Crystal & Space group & Functional & Remark & Sr₃TaN₃–Ba₃TaN₃ mixing energy (Cmcm endmembers as reference) [meV atom⁻¹] \\
\hline
Ba3Sr3Ta2N6 & Pm & BLYP & doubtful: it includes the strain energy of another functional's geometry & 12.98 \\